amorphous hafnium lanthanum aluminum zirconium oxide (Hf0.42La0.31Al0.15Zr0.12O1.77); r2SCAN+rVV10 (remark: a learned potential made the glass); high-frequency dielectric constant ε_∞ 4.13; static dielectric constant κ 21.0
a-Ti-Si-Nb-O (cation ratio Ti:Si:Nb = 84:9:7); r2SCAN+rVV10 (remark: a learned potential made the glass); high-frequency dielectric constant ε_∞ 5.27; static dielectric constant κ 27.0
amorphous silicon strontium barium oxide (Si0.58Sr0.35Ba0.07O1.58); r2SCAN+rVV10 (remark: a learned potential made the glass); high-frequency dielectric constant ε_∞ 2.60; static dielectric constant κ 8.24
amorphous Si86Mg14 oxynitride with 25% N; r2SCAN+rVV10 (remark: a learned potential made the glass); high-frequency dielectric constant ε_∞ 2.75; static dielectric constant κ 6.22
amorphous As26Te40Se34; r2SCAN+rVV10 (remark: a learned potential made the glass); high-frequency dielectric constant ε_∞ 12.5; static dielectric constant κ 23.3
a-Si22.4B10.6Sr9.3O33.5N24.3; r2SCAN+rVV10 (remark: a learned potential made the glass); high-frequency dielectric constant ε_∞ 2.98; static dielectric constant κ 7.79
a-IGTO (Sn:In:Ga = 47:40:13); r2SCAN+rVV10 (remark: a learned potential made the glass); high-frequency dielectric constant ε_∞ 4.31; static dielectric constant κ 16.5
amorphous Si83B17 oxide; r2SCAN+rVV10 (remark: a learned potential made the glass; the cells have voids); high-frequency dielectric constant ε_∞ 2.15; static dielectric constant κ 3.73
amorphous Si38Ba35B27 oxynitride with 19% N; r2SCAN+rVV10 (remark: a learned potential made the glass); high-frequency dielectric constant ε_∞ 2.93; static dielectric constant κ 10.4
a-Si-Y-O (cation ratio Si:Y = 89:11); r2SCAN+rVV10 (remark: a learned potential made the glass; the cells have voids); high-frequency dielectric constant ε_∞ 2.32; static dielectric constant κ 4.94
amorphous hafnium lanthanum aluminum tantalum oxide (Hf0.39La0.26Al0.24Ta0.11O1.805); r2SCAN+rVV10 (remark: a learned potential made the glass); high-frequency dielectric constant ε_∞ 4.03; static dielectric constant κ 20.1
a-As2Se3; r2SCAN+rVV10 (remark: a learned potential made the glass); high-frequency dielectric constant ε_∞ 8.64; static dielectric constant κ 12.3